- hexagonal Tm5Si3C (P6_3/mcm, #193): r2SCAN meta-GGA (remark: 4f moments left out) net moment 0.00 μB/atom
- monoclinic ordered AgTe0.5S1.5 (Cc, #9): r2SCAN+rVV10 calculated band gap 1.70 eV
- rhombohedral cesium hexachloroniobate(V) (R-3m, #166): r2SCAN+rVV10 volume 29.3 Å³/atom
- HgTaS3 (Cmcm): r2SCAN meta-GGA energy of formation -0.68 eV/atom
- rhombohedral Ag2RuTaO6 (R-3, #148): HSE06 hybrid DFT energy of formation -1.31 eV/atom
- Mn2NiAuSb2 (P3m1): r2SCAN meta-GGA (remark: the magnetic order is undecided) largest atomic moment 4.27 μB, magnetisation 0.00 T, size of the spin polarisation at Fermi level 0.0 %, lead of parallel spins over the best other order -2 meV per magnetic atom
- half-Heusler NaMgP: r2SCAN meta-GGA volume 21.1 Å³/atom
- orthorhombic RaAg2Cu2(CN)6 (Immm, #71): r2SCAN meta-GGA energy of formation 0.12 eV/atom
- tetragonal Y2MnO2I4 (P-4m2, #115): r2SCAN+rVV10 volume 27.7 Å³/atom
- RbEuV2O7 (R3): r2SCAN meta-GGA volume 18.8 Å³/atom
- trigonal Pb2SnF6 (P31m, #157): r2SCAN meta-GGA net moment 0.00 μB/atom
- NaAuO2 (C2/m): r2SCAN+rVV10 energy of formation -0.92 eV/atom